Calculated properties

Compound & Symmetry & Method & r2SCAN λ$_{ep}$ at a hole doping of 0.1 h⁺/atom & Logarithmic average frequency of the Eliashberg function α²F(ω) from r2SCAN with 0.1 doped holes per atom [meV] & r2SCAN superconducting transition temperature from anisotropic theory with 0.1 holes per atom [K] & SC transition temperature (r2SCAN, hole-doped, 0.1 h⁺/atom) [K] \\
\hline
Cu$_{2}$HgGeSe$_{2}$S$_{2}$ & C2 & r²SCAN & 0.29 & 11.3 & 0.0 & 0.0 \\